First-principles data

crystal	system	functional	remark	result
MoO2Cl2 adsorbed on a free monolayer of MoS2	coverage 0.72 per nm², intact	RPA+rSE@PBEsol//r²SCAN+rVV10	not checked against measurements	E$_{ad}$ (negative values indicate attraction to the surface) -0.44 eV
benzene adsorbed on α-cristobalite SiO2(101) with 2.4 OSiMe3 and 2.4 OH per nm²	adsorbed as the whole molecule, 0.61 per square nanometre	HSE06-D3//r²SCAN+rVV10	not checked against measurements; one of several forms of this termination	E$_{ad}$ (negative values indicate attraction to the surface) -0.56 eV
CO2 adsorbed on fluorinated monoclinic HfO2(001), with 7.6 bridging F per nm²	coverage 0.95 per nm², intact	rev-vdW-DF2//r²SCAN+rVV10	not checked against measurements; one of several forms of this termination; the surface is metastable, as it has a lower form	E$_{ad}$ (negative values indicate attraction to the surface) -0.45 eV
borazine adsorbed on bare Cu(111)	adsorbed as the whole molecule, 1.14 per square nanometre	rev-vdW-DF2	the same calculation in r2SCAN+rVV10 missed its lab check	E$_{ad}$ (negative values indicate attraction to the surface) -0.64 eV
CpH adsorbed on bare Ru(0001)	adsorbed as the whole molecule, 0.99 per square nanometre	rev-vdW-DF2	the same calculation in r2SCAN+rVV10 missed its lab check	E$_{ad}$ (negative values indicate attraction to the surface) -2.37 eV
Cl$_{2}$ on a Si(100)-(2×1) slab whose dimer atoms each carry one F	adsorbed as the whole molecule, 0.85 per square nanometre	ωB97M-V//r²SCAN+rVV10	not checked against measurements; at best metastable, as a reacted form is lower in r2SCAN+rVV10	E$_{ad}$ (negative values indicate attraction to the surface) -0.22 eV
SiH$_{4}$ on the GaN(0001) surface with three Cl atoms per four top-layer Ga	adsorbed as the whole molecule, 0.95 per square nanometre	ωB97M-V//r²SCAN+rVV10	not checked against measurements; the slab has an unscreened polarization field	E$_{ad}$ (negative values indicate attraction to the surface) -0.19 eV
adsorbed CH$_{2}$CCHCCH on Mo(111)	-	RPBE//rev-vdW-DF2	the same calculation in rev-vdW-DF2 missed its lab check	adsorption energy, with more negative values meaning stronger binding -3.68 eV; formation energy relative to CH$_{4}$(g) and H$_{2}$(g) 5.97 eV
MoOBr adsorbed on Mo/N-terminated β-Mo2N(001)	-	rev-vdW-DF2	this method missed its lab check	adsorption energy, with more negative values meaning stronger binding -6.01 eV; energy of formation from Mo(s), HBr(g), H$_{2}$O(g) and H$_{2}$(g) -2.62 eV
HiPr-amd adsorbed on Si-terminated CoSi2(111)	HiPr-amd: N,N'-diisopropylacetamidine	optB88-vdW//rev-vdW-DF2	the same calculation in rev-vdW-DF2 missed its lab check	adsorption energy, with more negative values meaning stronger binding -1.67 eV; formation energy relative to CH$_{4}$(g), NH$_{3}$(g) and H$_{2}$(g) 4.96 eV
SF$_{6}$ on the fluorinated rutile TiO$_{2}$(110) surface carrying 5.2 terminal and 5.2 bridging F atoms per nm²	adsorbed as the whole molecule, 0.87 per square nanometre	ωB97M-V//r²SCAN+rVV10	not checked against measurements; depends on the slab's thickness; the surface is metastable, as it has a lower form	E$_{ad}$ (negative values indicate attraction to the surface) -0.26 eV
AsH$_{3}$/θ-TaN(0001) with a full monolayer of NH on the next-layer N positions	adsorbed as the whole molecule, 1.12 per square nanometre	vdW-DF2	not checked against measurements; an idealized termination	E$_{ad}$ (negative values indicate attraction to the surface) -0.22 eV
SiH2(NHtBu)2 adsorbed on amorphous Al2O3 with 7.2 OH per nm²	adsorbed as the whole molecule, 0.45 per square nanometre	ωB97M-V//r²SCAN+rVV10	not checked against measurements; one small patch, and a learned potential made the glass; the surface is metastable, as it has a lower form	E$_{ad}$ (negative values indicate attraction to the surface) -1.22 eV
RhCp(CO)2 adsorbed on Si-terminated MnP-type RhSi(011) (axes b < a < c)	-	r²SCAN+rVV10//rev-vdW-DF2	the same calculation in rev-vdW-DF2 missed its lab check; some starts fell apart, so it may be short-lived	adsorption energy, with more negative values meaning stronger binding -2.22 eV; energy of formation from Rh(s), CH$_{4}$(g), H$_{2}$O(g) and H$_{2}$(g) 9.23 eV
atomic Cl adsorbed on Si0.5Ge0.5(100)-(2×1), with one H on each dimer atom	areal density of adsorbates: 0.82 nm⁻²	ωB97M-V//r²SCAN+rVV10	not checked against measurements; one random arrangement of the alloy; a bond of the surface opens	E$_{ad}$ (negative values indicate attraction to the surface) -2.15 eV; adsorption energy using one-half the total energy of free Cl$_{2}$ as the zero -0.90 eV
MeSH adsorbed on bare Rh(111)	coverage 1.01 per nm², intact	rev-vdW-DF2	the same calculation in r2SCAN+rVV10 missed its lab check; at best metastable, as a reacted form is lower in r2SCAN+rVV10	E$_{ad}$ (negative values indicate attraction to the surface) -1.46 eV
methanol molecule adsorbed on the clean (100) surface of TiN	adsorbed as the whole molecule, 0.86 per square nanometre	RPA@PBEsol//r²SCAN+rVV10	not checked against measurements	E$_{ad}$ (negative values indicate attraction to the surface) -0.69 eV
HF adsorbed on a free monolayer of WS2	coverage 0.72 per nm², intact	r²SCAN+rVV10	not checked against measurements	E$_{ad}$ (negative values indicate attraction to the surface) -0.15 eV
CH2CCHCCH adsorbed on Al-terminated θ-CuAl2(001)	-	r²SCAN+rVV10//rev-vdW-DF2	the same calculation in rev-vdW-DF2 missed its lab check	adsorption energy, with more negative values meaning stronger binding -3.66 eV; formation energy relative to CH$_{4}$(g) and H$_{2}$(g) 6.67 eV
atomic Cl adsorbed on Ir(111) precovered with 9.7 O per nm²	1.03 nm² cell	r²SCAN+rVV10//rev-vdW-DF2	the same calculation in rev-vdW-DF2 missed its lab check on clean surfaces; the layer rearranges into a higher form than its reference, and a lower one may exist; the search may have missed a lower arrangement of the layer	adsorption energy, with more negative values meaning stronger binding -2.56 eV; shift in adsorption energy vs. the clean surface (positive if weaker) 0.84 eV
MeOH adsorbed on bare bixbyite In2O3(111)	coverage 0.56 per nm², intact	HSE06-D3//r²SCAN+rVV10	-	E$_{ad}$ (negative values indicate attraction to the surface) -1.05 eV
AlMe2(OiPr) adsorbed on amorphous Si3N4 with 4.3 NH2 and 4.3 NH per nm²	adsorbed as the whole molecule, 0.86 per square nanometre	HSE06-D3//r²SCAN+rVV10	not checked against measurements; one small patch, and a learned potential made the glass; counts from the monomer, though the vapour can be largely dimers; the surface is metastable, as it has a lower form	E$_{ad}$ (negative values indicate attraction to the surface) -2.11 eV
O$_{3}$ on hydroxylated wz-ZnO(10-10) (3.0 terminal OH, 3.0 bridging OH, 3.0 H$_{2}$O per nm²)	adsorbed as the whole molecule, 0.75 per square nanometre	rev-vdW-DF2//r²SCAN+rVV10	not checked against measurements; the gap nearly closes, so it's sensitive to the cell and method	E$_{ad}$ (negative values indicate attraction to the surface) -0.30 eV
Al(C$_{2}$H$_{5}$)$_{3}$ on the Al/Ni-terminated (110) surface of NiAl at an initial CH$_{2}$CHCH$_{2}$ coverage of 2.1 nm⁻²	cell cross-section 0.94 nm^2	r²SCAN+rVV10//rev-vdW-DF2	the same calculation in rev-vdW-DF2 missed its lab check on clean surfaces	adsorption energy, with more negative values meaning stronger binding -1.18 eV; shift in adsorption energy vs. the clean surface (positive if weaker) 0.20 eV
GeH$_{4}$ on a hydroxylated hexagonal La$_{2}$O$_{3}$(0001) slab with 10.0 surface OH per nm²	adsorbed as the whole molecule, 0.83 per square nanometre	HSE06-D3//r²SCAN+rVV10	not checked against measurements; one of several forms of this termination; the surface is metastable, as it has a lower form	E$_{ad}$ (negative values indicate attraction to the surface) -0.45 eV
adsorbed CH$_{3}$C(CH$_{3}$)O on Co(0001)	-	rev-vdW-DF2	this method missed its lab check	adsorption energy, with more negative values meaning stronger binding -0.92 eV; formation energy relative to CH$_{4}$(g), H$_{2}$O(g) and H$_{2}$(g) 1.95 eV
fluorinated m-ZrO$_{2}$(-111) (18.0 F/nm²) with adsorbed CO$_{2}$	adsorbed as the whole molecule, 0.75 per square nanometre	RPBE-D3//r²SCAN+rVV10	not checked against measurements; the surface is metastable, as it has a lower form	E$_{ad}$ (negative values indicate attraction to the surface) -0.05 eV
(CH3)2AlCl adsorbed on unterminated RuAl(110)	adsorbed as the whole molecule, 1.00 per square nanometre	vdW-DF2	the same calculation in r2SCAN+rVV10 missed its lab check; counts from the monomer, though the vapour can be largely dimers; at best metastable, as a reacted form is lower in r2SCAN+rVV10	E$_{ad}$ (negative values indicate attraction to the surface) -1.04 eV